Within PET-OMat-S (machine-learned potential), triclinic CoAuInSb (P1̄, #2) is found to have an aggregate shear-wave velocity VS of 1.659 km s⁻¹ and an elastic Debye temperature θD of 203.9 K.
Within DFT (r2SCAN), tetragonal MgFeRh₄Al₂ (P4/mmm, #123) is found to have an aggregate shear-wave velocity VS of 3.626 km s⁻¹ and an elastic Debye temperature θD of 503.8 K.